crystal	system	functional	remark	result
isobutane adsorbed on hydroxylated α-Al2O3(0001), with 15.3 bridging OH per nm²	coverage 0.73 per nm², intact	r2SCAN+rVV10	-	d_min(H_ads···H_surf), nonbonded 2.10 angstrom
SiH4 adsorbed on α-cristobalite SiO2(101) with 2.4 OSiMe3 and 2.4 OH per nm²	coverage 0.61 per nm², intact	r2SCAN+rVV10	one of several forms of this termination	d_min(H_ads···H_surf), nonbonded 2.15 angstrom; largest change in silicon-hydrogen bond length on adsorption 0.004 angstrom
dicobalt hexacarbonyl tert-butylacetylene adsorbed on Si(110), with one H on each top Si atom	coverage 0.60 per nm², intact	r2SCAN+rVV10	-	d_min(H_ads···H_surf), nonbonded 2.20 angstrom
Hf(NEt2)4 adsorbed on 4H-SiC(0001), with one OH on each top Si atom	coverage 0.56 per nm², intact	r2SCAN+rVV10	an idealized termination	d_min(H_ads···H_surf), nonbonded 1.98 angstrom; largest change in hafnium-nitrogen bond length on adsorption -0.012 angstrom
SiHMe3 adsorbed on AlN(0001), with NH2 on three in four of the top Al atoms and NH3 on the rest	intact molecule, surface coverage 1.00 nm^-2	r2SCAN+rVV10	the slab has an unscreened polarization field	d_min(H_ads···H_surf), nonbonded 2.33 angstrom
SiMe3F adsorbed on β-Si3N4(0001) with 6.0 NH2 and 6.0 NH per nm²	intact molecule, surface coverage 0.67 nm^-2	r2SCAN+rVV10	-	d_min(H_ads···H_surf), nonbonded 2.34 angstrom